r²SCAN+rVV10 gives TiIr2O7 in C2/c a ΔHf of -1.55 eV per atom.